Calculated properties

With HSE06-D3(BJ)//r²SCAN+rVV10, we obtain for the etch reaction HfF4(s) + 3 iPrOH(g) → HfF(OiPr)3(g) + 3 HF(g) of bulk HfF₄ crystal (C2/c) (remark: only r2SCAN+rVV10 has a lab check's verdict) a net reaction energy per atom removed of 3.42 eV. Calculations on the reaction Hf* + 4 F* + 3 HNMe2(g) → Hf vacancy + HfF(NMe2)3(g) + 3 HF(g) at a top Hf atom (originally bonded to 6 F; already out on the surface, 6.3 Å from its lattice site) on fluorinated (1̄11) facet of m-HfO₂ carrying 18.3 F per square nanometre (reconstructed surface, 1.31 nm² cell) with rev-vdW-DF2//r²SCAN+rVV10 (remark: r2SCAN+rVV10 missed its lab check on which materials etch; the last uptake includes an O atom's return to its site; the surface has many rebuilt forms, and lower ones may exist; the surface is metastable, as it has a lower form) yield a net reaction energy per atom removed of 5.32 eV. With rev-vdW-DF2//r²SCAN+rVV10, we obtain for the etch reaction PdCl2(s) + 2 HNMe2(g) → Pd(NMe2)2(g) + 2 HCl(g) of bulk PdCl2 (Pnnm) (remark: only r2SCAN+rVV10 has a lab check's verdict) a net reaction energy per atom removed of 3.09 eV.